| Compound | Case | Method | Calculated smallest direct gap [eV] |
|---|---|---|---|
| InSe | ultrathin sheet | PW91 | 1.805 |